Relaxed structures from a DFT study of Cr on Zn's site in ZnS (F-43m)

They can include metastable forms and reference structures, such as a clean host or a free molecule. Learned potentials proposed many of the starting structures, and made any amorphous part.

A periodic cell (CrS128Zn127, charge +1, net moment 3 μB), relaxed in DD-r2SCAN (18.4% exact exchange):
256
Lattice="-10.7864 10.7864 10.7864 10.7864 -10.7864 10.7864 10.7864 10.7864 -10.7864" pbc="T T T"
Zn 5.393 5.394 -5.395
Zn 8.088 8.089 -5.388
S 12.134 6.745 -4.055
S 9.439 9.44 -4.053
S 6.745 12.134 -4.055
S 4.046 4.046 -4.043
S 14.834 4.043 -4.043
S 6.741 6.742 -4.048
S 4.043 14.835 -4.043
Zn 5.416 2.709 -2.709
Zn 10.786 2.699 -2.698
Zn 16.173 2.694 -2.691
Zn 2.709 5.417 -2.709
Zn 8.096 5.398 -2.7
Zn 13.481 5.395 -2.7
Zn 5.398 8.097 -2.7
Zn 10.789 8.091 -2.699
Zn 2.698 10.786 -2.698
Zn 8.09 10.789 -2.699
Zn 5.395 13.482 -2.7
Zn 2.693 16.173 -2.691
S 12.133 4.05 -1.352
S 9.441 6.746 -1.352
S 6.746 9.441 -1.352
S 4.049 12.133 -1.352
S 9.44 1.35 -1.348
S 4.068 1.358 -1.349
S 14.823 1.35 -1.347
S 1.357 4.068 -1.349
S 6.75 4.052 -1.348
S 4.051 6.75 -1.348
S 1.349 9.441 -1.348
S 1.35 14.823 -1.347
Zn 5.42 0.004 -0.001
Zn 10.786 0 0.003
Zn 8.099 2.703 0
Zn 13.473 2.702 0.001
Zn 2.783 2.784 -0.05
Zn 0.004 5.42 -0.001
Zn 5.419 5.42 -0.005
Zn 10.787 5.398 -0.001
Zn 2.702 8.1 0
Zn 8.098 8.098 -0.003
Zn -0.001 10.786 0.003
Zn 5.397 10.788 -0.001
Zn 2.702 13.474 0.001
Cr -0.001 0 0.126
S 4.056 -1.344 1.344
S 17.515 1.344 1.344
S 1.409 1.409 1.297
S 14.828 4.048 1.347
S -1.345 4.057 1.344
S 12.135 6.744 1.348
S 9.441 9.442 1.35
S 6.743 12.136 1.348
S 4.048 14.828 1.347
S 1.343 17.516 1.344
S 14.82 -1.352 1.35
S 6.751 1.352 1.35
S 12.131 1.353 1.35
S 4.076 4.076 1.357
S 9.442 4.051 1.35
S 1.351 6.751 1.35
S 6.755 6.756 1.354
S 4.05 9.442 1.35
S 1.352 12.132 1.35
Zn 2.733 -0.011 2.707
Zn 8.098 -0.002 2.698
Zn 13.473 0.002 2.698
Zn 18.839 0.011 2.707
Zn -0.012 2.733 2.707
Zn 5.411 2.703 2.696
Zn 10.787 2.703 2.701
Zn 16.165 2.704 2.702
Zn 2.703 5.412 2.696
Zn 8.097 5.398 2.699
Zn 13.48 5.399 2.699
Zn -0.003 8.099 2.698
Zn 5.397 8.097 2.699
Zn 10.787 8.091 2.695
Zn 2.703 10.788 2.701
Zn 8.09 10.787 2.695
Zn 0.001 13.473 2.698
Zn 5.398 13.481 2.699
Zn 2.704 16.165 2.702
Zn 0.01 18.839 2.707
S 14.823 -4.05 4.048
S 17.526 -1.357 4.037
S 1.34 -1.341 4.018
S 6.744 -1.349 4.044
S 12.13 -1.349 4.044
S -1.341 1.341 4.018
S 9.441 1.349 4.044
S 14.828 1.348 4.044
S 4.046 1.357 4.037
S 1.356 4.046 4.037
S 6.748 4.049 4.048
S -1.349 6.744 4.044
S 4.049 6.748 4.048
S 1.349 9.441 4.044
S -1.35 12.131 4.044
S 1.348 14.828 4.044
S -1.358 17.526 4.037
S 9.436 -4.054 4.053
S 12.135 4.054 4.053
S 9.443 6.746 4.052
S -4.055 9.437 4.053
S 6.745 9.444 4.052
S 4.053 12.135 4.053
Zn 5.394 -5.395 5.395
Zn 10.784 -5.4 5.403
Zn 2.696 -2.697 5.385
Zn 8.091 -2.699 5.396
Zn 13.479 -2.694 5.391
Zn -0.001 0 5.394
Zn 5.396 -0.002 5.391
Zn 10.786 0 5.394
Zn 16.175 0.002 5.391
Zn -2.698 2.697 5.385
Zn 2.697 2.697 5.398
Zn 8.093 2.693 5.391
Zn 13.48 2.698 5.396
Zn -5.396 5.395 5.395
Zn -0.003 5.397 5.391
Zn 5.392 5.392 5.391
Zn 10.787 5.4 5.403
Zn -2.699 8.092 5.396
Zn 2.693 8.093 5.391
Zn 8.084 8.085 5.39
Zn -5.401 10.785 5.403
Zn -0.001 10.786 5.394
Zn 5.399 10.787 5.403
Zn -2.694 13.479 5.391
Zn 2.698 13.48 5.396
Zn 0.001 16.176 5.391
S 6.742 -4.049 6.744
S 12.129 -4.04 6.741
S 4.04 -1.348 6.731
S 9.436 -1.347 6.741
S 14.832 -1.348 6.737
S 1.346 1.346 6.734
S 6.739 1.348 6.737
S 12.136 1.346 6.741
S -1.349 4.041 6.731
S 4.043 4.044 6.739
S 9.442 4.04 6.741
S -4.049 6.743 6.744
S 1.348 6.74 6.737
S 6.739 6.74 6.743
S -1.347 9.436 6.741
S 4.039 9.442 6.741
S 9.439 9.44 6.747
S -4.041 12.13 6.741
S 1.346 12.136 6.741
S -1.349 14.833 6.737
S 9.441 -6.76 6.768
S 12.13 6.76 6.768
S -6.761 9.442 6.768
S 6.759 12.13 6.768
Zn 10.823 -8.077 8.095
Zn 8.091 -5.387 8.095
Zn 5.39 -2.696 8.086
Zn 10.786 -2.688 8.09
Zn 2.694 -0.003 8.087
Zn 8.086 0 8.089
Zn -0.004 2.695 8.087
Zn 5.387 2.689 8.086
Zn 10.786 2.687 8.09
Zn -2.697 5.391 8.086
Zn 2.688 5.388 8.086
Zn 8.076 5.369 8.077
Zn -5.388 8.092 8.095
Zn -0.001 8.087 8.089
Zn 5.369 8.077 8.077
Zn 10.748 8.077 8.095
Zn 8.076 10.748 8.095
Zn -8.078 10.824 8.095
Zn -2.688 10.786 8.09
Zn 2.687 10.786 8.09
S 6.756 -6.757 9.443
S 4.048 -4.049 9.435
S 9.435 -4.037 9.439
S 1.349 -1.349 9.435
S 6.735 -1.347 9.434
S -1.35 1.349 9.435
S 4.039 1.345 9.435
S 9.436 1.345 9.439
S -4.049 4.049 9.435
S 1.344 4.04 9.435
S 6.734 4.036 9.438
S -1.348 6.736 9.434
S 4.035 6.734 9.438
S 9.428 6.718 9.438
S -6.758 6.757 9.443
S -4.038 9.436 9.439
S 1.345 9.436 9.439
S 6.717 9.428 9.438
S 9.495 -9.496 9.502
S -9.497 9.496 9.502
Zn 8.002 8.003 10.737
Zn 8.075 -8.076 10.823
Zn 5.394 -5.394 10.787
Zn 2.697 -2.698 10.784
Zn 8.083 -2.688 10.787
Zn -0.001 0 10.783
Zn 5.388 -0.002 10.785
Zn -2.699 2.698 10.784
Zn 2.687 2.688 10.783
Zn 8.083 2.686 10.786
Zn -5.395 5.394 10.787
Zn -0.002 5.388 10.785
Zn 5.366 5.366 10.781
Zn 10.781 5.366 10.786
Zn -8.076 8.075 10.823
Zn -2.689 8.084 10.787
Zn 2.685 8.083 10.786
Zn 5.365 10.782 10.786
S 6.737 -4.042 12.134
S 4.041 -1.35 12.135
S 9.433 -1.346 12.136
S 1.344 1.344 12.136
S 6.735 1.344 12.137
S -1.35 4.042 12.135
S 4.03 4.03 12.141
S 9.434 4.035 12.137
S -4.043 6.738 12.134
S 1.343 6.735 12.137
S 6.709 6.71 12.143
S -1.346 9.433 12.136
S 9.376 9.377 12.083
Zn 8.081 -5.379 13.488
Zn 5.387 -2.695 13.486
Zn 2.694 -0.001 13.481
Zn 8.082 -0.002 13.488
Zn -0.002 2.695 13.481
Zn 5.387 2.689 13.485
Zn -2.695 5.387 13.486
Zn 2.688 5.388 13.485
Zn 8.082 5.374 13.482
Zn -5.38 8.082 13.488
Zn -0.003 8.083 13.488
Zn 5.373 8.083 13.482
S 6.74 -6.741 14.827
S 4.04 -4.041 14.84
S 1.347 -1.348 14.836
S -1.349 1.348 14.836
S 4.039 1.342 14.838
S -4.041 4.04 14.84
S 1.342 4.04 14.838
S 6.736 4.038 14.834
S -6.742 6.741 14.827
Zn 2.692 -2.693 16.185
Zn -0.001 0 16.171
Zn -2.693 2.692 16.185
Zn 2.701 2.701 16.177
S 1.346 1.346 17.534

A periodic cell (CrS128Zn127, net moment 4 μB), relaxed in DD-r2SCAN (18.4% exact exchange):
256
Lattice="-10.7864 10.7864 10.7864 10.7864 -10.7864 10.7864 10.7864 10.7864 -10.7864" pbc="T T T"
Zn 5.391 5.392 -5.392
Zn 8.088 8.089 -5.402
S 12.132 6.749 -4.058
S 9.44 9.441 -4.061
S 6.748 12.133 -4.058
S 4.045 4.046 -4.039
S 9.439 4.046 -4.047
S 14.824 4.05 -4.047
S 6.742 6.743 -4.049
S 4.045 9.44 -4.047
S 4.048 14.825 -4.047
Zn 5.405 2.702 -2.699
Zn 10.785 2.699 -2.696
Zn 16.169 2.703 -2.695
Zn 2.701 5.406 -2.699
Zn 8.094 5.399 -2.701
Zn 13.475 5.402 -2.703
Zn 5.398 8.096 -2.701
Zn 10.785 8.095 -2.707
Zn 2.698 10.786 -2.696
Zn 8.094 10.786 -2.707
Zn 5.401 13.476 -2.703
Zn 2.702 16.17 -2.694
S 9.441 6.749 -1.352
S 6.748 9.442 -1.353
S 4.052 12.132 -1.35
S 4.063 1.354 -1.349
S 9.439 1.351 -1.346
S 14.823 1.352 -1.347
S 1.353 4.064 -1.349
S 6.75 4.053 -1.349
S 12.131 4.053 -1.35
S 4.052 6.751 -1.349
S 1.35 9.44 -1.346
S 1.351 14.824 -1.347
Cr -0.001 0 0.005
Zn 5.403 0 0.001
Zn 10.785 0 0.001
Zn 16.167 0 0.001
Zn 8.094 2.703 0.002
Zn 13.477 2.703 0
Zn 2.753 2.754 -0.021
Zn -0.001 5.404 0.001
Zn 5.416 5.418 -0.003
Zn 10.785 5.401 0.001
Zn 2.702 8.095 0.002
Zn 8.099 8.1 -0.001
Zn -0.001 10.786 0.001
Zn 5.4 10.786 0.001
Zn 2.702 13.478 0
Zn -0.001 16.168 0.001
S 1.418 1.418 1.324
S 6.747 1.352 1.349
S 12.132 1.351 1.348
S 1.351 6.749 1.349
S 1.35 12.133 1.348
S 17.508 1.354 1.35
S 4.077 4.079 1.353
S 9.439 4.053 1.352
S 14.821 4.053 1.351
S 12.129 6.749 1.354
S 6.756 6.757 1.354
S 4.052 9.44 1.352
S 9.442 9.443 1.355
S 6.748 12.131 1.354
S 4.052 14.822 1.351
S 1.353 17.509 1.351
Zn 5.405 -2.702 2.701
Zn 10.785 -2.7 2.697
Zn 2.709 0.013 2.675
Zn 8.093 0 2.695
Zn 13.478 0 2.695
Zn 18.862 -0.013 2.675
Zn 0.012 2.71 2.675
Zn 5.402 2.703 2.696
Zn 10.785 2.7 2.697
Zn 16.166 2.702 2.701
Zn -2.703 5.406 2.701
Zn 2.702 5.403 2.696
Zn 8.095 5.402 2.704
Zn 13.476 5.399 2.702
Zn -0.002 8.094 2.695
Zn 5.401 8.096 2.704
Zn 10.785 8.095 2.708
Zn 2.698 10.786 2.697
Zn 8.094 10.787 2.708
Zn -0.001 13.479 2.695
Zn 5.398 13.477 2.702
Zn 2.701 16.166 2.701
Zn -0.014 18.862 2.675
S 9.439 -4.046 4.049
S 14.824 -4.05 4.048
S 17.52 -1.352 4.039
S 1.342 -1.343 4.008
S 6.747 -1.348 4.046
S 12.131 -1.348 4.044
S -1.344 1.343 4.008
S 9.439 1.348 4.044
S 14.824 1.348 4.046
S 4.051 1.352 4.039
S 6.747 4.05 4.048
S 12.132 4.046 4.049
S 1.351 4.052 4.039
S -1.349 6.748 4.046
S 4.048 6.748 4.048
S -4.047 9.44 4.049
S 1.347 9.44 4.044
S -1.349 12.133 4.044
S 4.045 12.133 4.049
S 1.346 14.825 4.046
S -1.353 17.521 4.039
S 9.439 6.749 4.06
S 6.748 9.44 4.06
Zn 5.391 -5.392 5.394
Zn 10.785 -5.392 5.4
Zn 2.688 -2.689 5.371
Zn 8.091 -2.696 5.395
Zn 13.481 -2.694 5.393
Zn -0.001 0 5.368
Zn 5.393 0.001 5.388
Zn 10.785 0 5.394
Zn 16.178 -0.001 5.388
Zn -2.69 2.689 5.371
Zn 2.696 2.697 5.384
Zn 8.09 2.694 5.393
Zn 13.479 2.695 5.395
Zn -5.393 5.392 5.394
Zn -0.001 5.394 5.388
Zn 5.393 5.394 5.394
Zn 10.786 5.393 5.4
Zn -2.697 8.092 5.395
Zn 2.693 8.091 5.393
Zn 8.097 8.098 5.417
Zn -5.394 10.786 5.4
Zn -0.001 10.786 5.394
Zn 5.391 10.787 5.4
Zn -2.695 13.482 5.393
Zn 2.694 13.48 5.395
Zn -0.002 16.178 5.388
S 9.433 -6.735 6.749
S 6.736 -4.038 6.74
S 12.133 -4.039 6.742
S 4.036 -1.346 6.728
S 9.437 -1.346 6.744
S 1.344 1.345 6.726
S 6.739 1.346 6.739
S 12.133 1.346 6.744
S -1.348 4.037 6.728
S 4.042 4.043 6.738
S 9.438 4.039 6.742
S -4.04 6.737 6.74
S 1.345 6.74 6.739
S 6.739 6.74 6.747
S 12.137 6.735 6.749
S -6.736 9.434 6.749
S -1.347 9.438 6.744
S 4.037 9.439 6.742
S -4.04 12.134 6.742
S 1.345 12.134 6.744
S 6.734 12.139 6.749
S 9.442 9.443 6.78
Zn 10.772 -8.077 8.113
Zn 8.082 -5.384 8.092
Zn 5.383 -2.69 8.084
Zn 10.786 -2.692 8.093
Zn 2.69 0 8.08
Zn 8.086 0 8.091
Zn -0.001 2.691 8.08
Zn 5.386 2.691 8.086
Zn 10.785 2.692 8.093
Zn -2.691 5.384 8.084
Zn 2.69 5.387 8.086
Zn 8.083 5.38 8.087
Zn -5.385 8.083 8.092
Zn -0.001 8.087 8.091
Zn 5.379 8.085 8.087
Zn 10.798 8.077 8.114
Zn -8.078 10.774 8.114
Zn -2.693 10.787 8.093
Zn 2.691 10.786 8.093
Zn 8.076 10.8 8.113
S 6.707 -6.708 9.435
S 4.028 -4.029 9.434
S 9.433 -4.038 9.439
S 1.343 -1.344 9.433
S 6.733 -1.346 9.436
S -1.345 1.344 9.433
S 4.036 1.344 9.434
S 9.434 1.346 9.44
S -4.03 4.029 9.434
S 1.343 4.038 9.434
S 6.732 4.036 9.437
S -6.71 6.708 9.436
S -1.347 6.734 9.436
S 4.035 6.733 9.437
S 9.431 6.722 9.437
S -4.039 9.435 9.439
S 1.345 9.435 9.44
S 6.721 9.432 9.437
S 9.368 -9.369 9.464
S -9.371 9.37 9.465
Zn 8.032 -8.034 10.808
Zn 5.368 -5.369 10.791
Zn 2.685 -2.686 10.789
Zn 8.082 -2.692 10.786
Zn -0.001 0 10.787
Zn 5.384 0 10.787
Zn -2.687 2.686 10.789
Zn 2.685 2.686 10.785
Zn 8.082 2.692 10.788
Zn -5.37 5.369 10.791
Zn -0.001 5.385 10.787
Zn 5.368 5.369 10.783
Zn -8.035 8.034 10.808
Zn 8.031 8.033 10.766
Zn -2.693 8.083 10.786
Zn 2.691 8.083 10.788
S 9.431 -6.723 12.137
S 6.732 -4.036 12.137
S 4.036 -1.344 12.14
S 9.434 -1.346 12.134
S 1.343 1.344 12.142
S 6.733 1.346 12.138
S -1.345 4.038 12.14
S 4.028 4.029 12.14
S 9.433 4.038 12.135
S -4.037 6.733 12.137
S 1.345 6.734 12.138
S 6.707 6.708 12.139
S -6.724 9.432 12.137
S -1.347 9.435 12.134
S 4.037 9.435 12.135
S 9.367 9.367 12.111
Zn 5.386 -2.691 13.489
Zn 2.69 0 13.495
Zn 8.086 0 13.484
Zn -0.001 2.691 13.495
Zn 5.383 2.69 13.491
Zn -2.692 5.387 13.489
Zn 2.689 5.384 13.491
Zn 8.082 5.383 13.483
Zn 5.382 8.083 13.483
S 6.739 -6.74 14.827
S 4.042 -4.043 14.837
S 1.344 -1.345 14.849
S -1.347 1.345 14.849
S 4.036 1.346 14.846
S -4.044 4.043 14.837
S 1.345 4.037 14.846
S 6.736 4.038 14.835
S -6.741 6.74 14.827
Zn 2.696 -2.697 16.19
Zn -0.001 0 16.206
Zn -2.699 2.697 16.19
Zn 2.687 2.689 16.204
S 1.342 1.343 17.566

A periodic cell (CrS128Zn127, charge -1, net moment 5 μB), relaxed in DD-r2SCAN (18.4% exact exchange):
256
Lattice="-10.7864 10.7864 10.7864 10.7864 -10.7864 10.7864 10.7864 10.7864 -10.7864" pbc="T T T"
S 9.376 9.377 -9.376
Zn 10.765 8.092 -8.092
Zn 8.092 10.765 -8.092
S 9.435 6.721 -6.72
S 6.72 9.436 -6.72
Zn 5.391 5.391 -5.391
Zn 10.785 5.386 -5.385
Zn 8.087 8.087 -5.399
Zn 5.385 10.786 -5.385
S 4.044 4.045 -4.045
S 9.439 4.037 -4.036
S 14.827 4.047 -4.046
S 6.739 6.74 -4.041
S 12.136 6.741 -4.043
S 4.036 9.439 -4.036
S 9.438 9.438 -4.049
S 6.74 12.136 -4.043
S 4.046 14.828 -4.046
Zn 5.385 2.691 -2.691
Zn 10.787 2.692 -2.691
Zn 16.185 2.699 -2.699
Zn 2.691 5.386 -2.691
Zn 8.089 5.392 -2.696
Zn 13.482 5.394 -2.696
Zn 5.391 8.089 -2.696
Zn 10.785 8.092 -2.703
Zn 2.691 10.788 -2.691
Zn 8.091 10.785 -2.703
Zn 5.394 13.483 -2.697
Zn 2.698 16.185 -2.699
S 4.042 1.351 -1.351
S 1.35 4.043 -1.351
S 9.435 1.346 -1.346
S 14.835 1.348 -1.348
S 6.742 4.046 -1.349
S 12.135 4.044 -1.346
S 4.045 6.743 -1.349
S 9.439 6.743 -1.349
S 1.345 9.436 -1.346
S 6.742 9.44 -1.349
S 4.043 12.136 -1.346
S 1.347 14.836 -1.348
Cr 0 0 0.001
Zn 5.374 0 0
Zn 10.786 0 0
Zn 16.197 0 0
Zn 2.694 2.694 0.021
Zn 8.082 2.695 0.001
Zn 13.489 2.695 0
Zn -0.001 5.375 0
Zn 5.4 5.401 0.001
Zn 10.786 5.393 0
Zn 2.694 8.083 0.001
Zn 8.094 8.095 -0.001
Zn -0.001 10.786 0
Zn 5.393 10.786 0
Zn 2.694 13.49 0
Zn -0.001 16.198 0
S 9.435 -1.346 1.347
S 14.835 -1.348 1.348
S 6.737 1.348 1.349
S 12.136 1.346 1.346
S 9.436 4.044 1.347
S 1.347 6.737 1.348
S 6.749 6.75 1.348
S -1.347 9.436 1.346
S 4.043 9.437 1.347
S 1.345 12.137 1.347
S -1.349 14.836 1.349
S 4.042 -1.351 1.352
S 1.409 1.41 1.41
S 17.529 1.351 1.351
S -1.352 4.043 1.351
S 14.829 4.046 1.35
S 4.065 4.066 1.351
S 12.132 6.743 1.35
S 9.44 9.44 1.351
S 6.742 12.133 1.35
S 4.045 14.83 1.35
S 1.35 17.53 1.352
Zn 5.385 -2.691 2.692
Zn 10.787 -2.691 2.692
Zn 16.185 -2.699 2.699
Zn 2.694 0.021 2.695
Zn 8.082 0.001 2.695
Zn 13.489 -0.001 2.695
Zn 0.02 2.694 2.695
Zn 5.387 2.699 2.7
Zn 10.784 2.691 2.692
Zn 16.186 2.691 2.692
Zn -2.692 5.386 2.692
Zn 2.698 5.387 2.7
Zn 8.089 5.394 2.697
Zn 13.483 5.392 2.697
Zn 0 8.083 2.695
Zn 5.394 8.09 2.697
Zn 10.787 8.092 2.704
Zn -2.692 10.788 2.692
Zn 2.691 10.785 2.692
Zn 8.091 10.787 2.704
Zn -0.002 13.49 2.695
Zn 5.391 13.483 2.697
Zn -2.7 16.185 2.7
Zn 2.691 16.187 2.692
S 4.044 -4.045 4.045
S 9.439 -4.037 4.037
S 14.827 -4.047 4.047
S 1.35 -1.351 4.043
S 6.742 -1.35 4.046
S 12.135 -1.346 4.044
S 9.436 1.346 4.044
S 14.829 1.35 4.046
S -1.352 1.351 4.043
S -4.046 4.045 4.045
S 6.744 4.047 4.047
S 12.133 4.037 4.037
S -1.35 6.743 4.046
S 4.046 6.745 4.047
S 9.436 6.741 4.044
S -4.037 9.439 4.037
S 1.346 9.437 4.044
S 6.74 9.437 4.044
S -1.347 12.136 4.044
S 4.036 12.133 4.037
S -4.047 14.828 4.047
S 1.349 14.83 4.046
S 4.065 1.35 4.066
S 1.35 4.066 4.066
Zn 5.391 -5.391 5.392
Zn 10.785 -5.385 5.386
Zn 2.691 -2.691 5.386
Zn 8.089 -2.697 5.392
Zn 13.482 -2.697 5.395
Zn -0.001 0 5.375
Zn 5.4 0 5.401
Zn 10.786 0 5.394
Zn -2.692 2.691 5.386
Zn 2.698 2.699 5.388
Zn 8.089 2.697 5.395
Zn 13.483 2.697 5.392
Zn -5.392 5.391 5.392
Zn 0 5.401 5.401
Zn 5.394 5.395 5.395
Zn 10.786 5.386 5.386
Zn -2.697 8.089 5.392
Zn 2.696 8.09 5.395
Zn 8.094 8.095 5.401
Zn -5.386 10.786 5.386
Zn -0.001 10.786 5.394
Zn 5.385 10.787 5.386
Zn -2.698 13.483 5.395
Zn 2.696 13.483 5.392
S 9.435 -6.721 6.721
S 6.739 -4.041 6.74
S 12.136 -4.044 6.741
S 4.045 -1.35 6.743
S 9.439 -1.35 6.743
S 1.347 1.348 6.738
S 6.749 1.347 6.75
S 12.132 1.35 6.743
S -1.35 4.046 6.743
S 4.046 4.047 6.746
S 9.436 4.044 6.741
S -4.042 6.74 6.74
S 1.346 6.75 6.75
S 6.741 6.741 6.742
S 12.136 6.721 6.721
S -6.721 9.436 6.721
S -1.35 9.44 6.743
S 4.043 9.437 6.741
S 9.435 9.435 6.744
S -4.044 12.136 6.741
S 1.349 12.133 6.743
S 6.72 12.137 6.721
Zn 10.765 -8.092 8.093
Zn 8.087 -5.399 8.088
Zn 5.391 -2.697 8.09
Zn 10.785 -2.703 8.092
Zn 2.694 0.001 8.084
Zn 8.094 -0.001 8.095
Zn 0 2.695 8.083
Zn 5.394 2.697 8.09
Zn 10.787 2.703 8.092
Zn -2.697 5.392 8.09
Zn 2.696 5.394 8.09
Zn 8.094 5.401 8.095
Zn -5.4 8.087 8.088
Zn -0.002 8.095 8.095
Zn 5.4 8.095 8.095
Zn 10.807 8.092 8.093
Zn -8.093 10.765 8.093
Zn -2.704 10.785 8.092
Zn 2.703 10.787 8.092
Zn 8.092 10.807 8.093
S 9.376 -9.377 9.377
S 6.72 -6.721 9.437
S 4.036 -4.037 9.44
S 9.438 -4.049 9.439
S 1.345 -1.346 9.436
S 6.742 -1.35 9.44
S -1.347 1.346 9.436
S 4.043 1.346 9.437
S 9.44 1.35 9.441
S -4.037 4.037 9.44
S 1.346 4.044 9.437
S 6.74 4.044 9.437
S -6.721 6.721 9.437
S -1.35 6.743 9.44
S 4.043 6.741 9.437
S 9.435 6.744 9.436
S -9.377 9.376 9.377
S -4.05 9.438 9.439
S 1.35 9.44 9.441
S 6.743 9.435 9.436
Zn 8.092 -8.092 10.766
Zn 5.385 -5.385 10.787
Zn 2.691 -2.691 10.788
Zn 8.091 -2.703 10.786
Zn -0.001 0 10.787
Zn 5.393 0 10.787
Zn -2.692 2.691 10.788
Zn 2.691 2.692 10.785
Zn 8.091 2.703 10.788
Zn -5.386 5.386 10.787
Zn -0.001 5.393 10.787
Zn 5.385 5.386 10.787
Zn -8.093 8.092 10.766
Zn -2.704 8.092 10.786
Zn 2.703 8.092 10.788
Zn 8.092 8.092 10.808
S 6.74 -4.044 12.137
S 4.043 -1.346 12.136
S 1.345 1.346 12.137
S 6.742 1.35 12.133
S -1.347 4.044 12.136
S 4.036 4.037 12.134
S -4.044 6.741 12.137
S 1.349 6.743 12.133
S 6.72 6.721 12.137
Zn 5.394 -2.697 13.484
Zn 2.694 -0.001 13.49
Zn -0.002 2.695 13.49
Zn 5.391 2.697 13.484
Zn -2.698 5.394 13.484
Zn 2.696 5.392 13.484
S 4.046 -4.047 14.828
S 1.347 -1.348 14.836
S -1.349 1.348 14.836
S 4.045 1.35 14.83
S -4.047 4.047 14.828
S 1.349 4.046 14.83
Zn 2.698 -2.699 16.186
Zn -0.001 0 16.198
Zn -2.7 2.699 16.186
Zn 2.691 2.691 16.187
S 1.35 1.351 17.53
